First-principles data

[DFT (PBE)] ordered GaAs0.75P0.25 (P-43m, no. 215), Ga_i×, 32 atoms/cell: largest shift of a host atom = 0.195 Å
[r2SCAN meta-GGA] Nb2CN (Imm2), neutral N vacancy, 32-atom cell, from the pure elements (remark: doubtful: it includes the strain energy of another functional's geometry): formation energy = 3.6 eV